{"compound": "gaseous SiCl2(OtBu)", "system": "name: (tert-butoxo)dichlorosilicon", "method": "binary-encounter-Bethe (BEB) theory on G0W0 levels//ωB97X-D3(BJ)", "remark": "not checked against measurements", "total EI cross section (70 eV) [Å²]": 22.6, "total EI cross section (100 eV) [Å²]": 21.9, "total EI cross section (200 eV) [Å²]": 17.2, "total EI cross section (500 eV) [Å²]": 9.99, "total EI cross section (1000 eV) [Å²]": 6.03}
{"compound": "amorphous In-Ga-Zn oxide (In:Ga:Zn = 3:1:1)", "system": "O atom (bonded to 3 In and 1 Ga; 2.66 Å from the defect) at an O vacancy with one H 2.8 Å away (charge -1; as H on metal; the missing O was bonded to 3 In; the metals nearest to the vacant site are In at 1.6 Å, In at 1.8 Å, In at 2.3 Å, In at 3.2 Å and Ga at 3.6 Å)", "method": "LAK on r2SCAN geometries", "remark": "such values missed their lab check; a learned potential made the glass; it may ionize in a larger cell; metals trap two of the electrons, and in HSE06 such forms are almost never as stable as charge +1", "C_Q(¹⁷O) [MHz]": 2.33}
{"compound": "the reaction SiCl4* → SiCl3* + Cl* on Si-terminated tetragonal WSi2(112) precovered with 7.2 N per nm²", "system": "1.24 nm² cell", "method": "optB88-vdW//rev-vdW-DF2", "remark": "not checked against measurements; the surface itself rearranges", "ΔEr (each adsorbed species calculated separately) [eV]": -1.27}
{"compound": "hydroxylated α-Al2O3(0001) (15.3 bridging OH/nm²)", "system": "ordered monolayer of the aminosilane C15H36N2Si (O-H* + R-SiMe2(NMe2) → O-SiMe2R* + HNMe2, R = 11-aminoundecyl), molecular coverage 3.41 nm⁻², 2 per periodic cell", "method": "BEEF-vdW on rev-vdW-DF2 geometries", "remark": "not checked against measurements", "ΔE_rxn per molecule (vs uncoated surface + gas, negative if favourable) [eV]": 0.39}
{"compound": "oxygen interstitial (O_i) in the vicinity of the monolayer MoS2/a-HfO2 interface", "system": "0.1 Å into the monolayer MoS2 from interface 2, bonded to 3 Hf at charge +2, bonded to 3 Hf at charge -2", "method": "HSE06+D3(BJ)", "remark": "one site in one model; the defect moves or rebonds away from this site; its depth differs with its charge", "net spin magnetic moment in charge state -2 [μB]": 0.00, "shortest bond length of the O atom, to Hf, charge state -2 [Å]": 2.093, "IAO charge on the oxygen atom (q = -2) [e]": -0.81}
{"compound": "WC", "space_group": "P-6m2", "system": "Ge on the W site (GeW)", "method": "r2SCAN", "remark": "not checked against measurements", "Ge impurity formation energy, referenced to bulk Ge and bulk W [eV]": 5.70}
{"compound": "bixbyite In2O3", "system": "Re on the In site (ReIn), 6-fold O-coordinated In site, mean distance 2.19 Å, total magnetic moment 0 μB for q = +4 and 1 μB for q = +3", "method": "HISS", "remark": "such values missed their lab check", "PL FWHM (0 K, electron capture, initial charge +4) [eV]": 0.50}
{"compound": "amorphous SiO2 with a surface OH density of 4.1 nm⁻²", "system": "band of the antisymmetric C-H stretch of CH3 bonded to N (the 2nd highest in wavenumber of 3 such; 2 modes per cell) at the reacting site before the step O-H* + (O)2Hf(NEtMe)2* → (O)3Hf(NEtMe)* + HNEtMe (earlier: Hf(NEtMe)4 binds at O-H and loses NEtMe as HNEtMe, then the grafted group loses NEtMe as HNEtMe to another O-H), cell covering 1.5 square nanometres", "method": "PBEsol", "remark": "not checked against measurements; one small patch, and a learned potential made the glass", "IR intensity per cell with the field normal to the surface [km/mol]": 15}
{"compound": "the gas-phase protolysis TiH3Cl + H2 → TiH4 + HCl", "method": "PW6B95-D3(BJ)//ωB97X-D3(BJ)", "remark": "the same calculation in ωB97M-V missed its lab check on transition metals' reaction enthalpies", "ΔH_rxn at 298 K [kJ mol⁻¹]": 206.1}
{"compound": "m-ZrO2", "system": "Ru on the Zr site (RuZr), charge 0, spin 1, about C1 symmetry, nucleus: Zr with 7 O at 2.05 to 2.26 Å, 3.17 Å from the atom with the most spin", "method": "PBEsol on HSE06 geometries", "remark": "not checked against measurements", "⁹¹Zr nuclear quadrupole coupling constant (NQCC) [MHz]": -21.9}
{"compound": "bare Rh(111)", "system": "band of the up-and-down vibration of H bonded to three Rh (one mode per cell) at the reacting site before the step Cl* + H* → HCl (earlier: HCl dissociates at a bond to H), 1.0 nm² cell", "method": "rev-vdW-DF2", "remark": "not checked against measurements", "IR intensity per cell with the field normal to the surface [km/mol]": 0.1}
{"compound": "Ge(100)-(2×1), with one H on each dimer atom", "system": "reaction Ge-H* + SiH2Cl2 → Ge-Cl* + SiH3Cl (ligand's swap with surface hydrogen), 1.28 nm² cell", "method": "transition-state theory on RPBE//r2SCAN+rVV10", "remark": "not checked against measurements", "base-10 logarithm of the per-site rate (s⁻¹, per free site) of barrier crossing from the gas at 1 Torr and 100 °C": -22.1, "base-10 logarithm of the per-site rate (s⁻¹, per free site) of barrier crossing from the gas at 1 Torr and 200 °C": -17.1, "base-10 logarithm of the per-site rate (s⁻¹, per free site) of barrier crossing from the gas at 1 Torr and 300 °C": -13.8, "base-10 logarithm of the per-site rate (s⁻¹, per free site) of barrier crossing from the gas at 1 Torr and 400 °C": -11.4}
{"compound": "amorphous oxide with a metal composition of In:Ga:Zn = 5:1:6", "system": "O atom (bonded to 1 In, 1 Ga and 2 Zn; 3.81 Å from the defect) at interstitial H (charge +1; as a hydroxyl; nearest metals In at 2.5 Å, In at 2.6 Å, In at 2.7 Å, Ga at 2.7 Å and Zn at 3.0 Å)", "method": "LAK on r2SCAN geometries", "remark": "such values missed their lab check; a learned potential made the glass", "C_Q(¹⁷O) [MHz]": 1.83}
{"compound": "T-phase (P4mm) PbZr0.5Ti0.5O3 (001) layer between two grounded Pt (001) contacts", "system": "16 cation planes thick, ending in (Zr,Ti)O2 below and PbO above, ordered alloy, fcc Pt strained to fit the film, abrupt single-domain model, polarized away from the top interface", "method": "RPBE on r2SCAN+rVV10 geometries", "remark": "the same calculation in HSE06 missed its lab check", "electron barrier height for polarization directed away from the interface [eV]": 1.79, "conduction-band offset from the electrode Fermi level (P toward the interface) [eV]": 0.75, "Φp (P pointing away from the interface) [eV]": 0.71, "p-type Schottky barrier with polarisation pointing towards the interface [eV]": 1.75}
{"compound": "the gas-phase abstraction Ru(MeCp)2 + CH3 → Ru(cyclo[C(CH2)CHCHCHCH])(MeCp) + CH4", "method": "ωB97X-D3(BJ)", "ΔSr(T = 298 K, P = 1 bar) [J/(mol K)]": -0.7, "zero-point energy difference (products minus reactants) [kJ mol⁻¹]": 3.2}
{"compound": "CHC(C)N* on Co/Si-terminated CoSi2(110)", "method": "rev-vdW-DF2", "remark": "this method missed its lab check", "E_f [CH4(g)/NH3(g)/H2(g) reference] [eV]": 4.01}